First-principles data

Crystal, System, Method, Remark, log10 of the elementary-step rate per free surface site in s⁻¹ from the gas at p = 1 Torr and T = 25 °C, log10 of the elementary-step rate per free surface site in s⁻¹ from the gas at p = 1 Torr and T = 250 °C, log10 of the elementary-step rate per free surface site in s⁻¹ from the gas at p = 1 Torr and T = 600 °C, log10 of the rate constant in s⁻¹ for passage from the adsorbed state through the TS at 25 °C, log10 of the rate constant in s⁻¹ for passage from the adsorbed state through the TS at 250 °C
Si(111) with a single chlorine atom chemisorbed on each first-layer silicon atom, "etch step (*Si)3SiCl + MeOH(g) → (*Si)3Si(OCH3) + HCl(g) (MeOH replacing Cl), 1.15 nm² supercell", transition-state theory on HSE06-D3(BJ)//r²SCAN+rVV10, r2SCAN+rVV10 missed its lab check on barriers, -26.9, -15.1, -8.6, -19.0, -6.3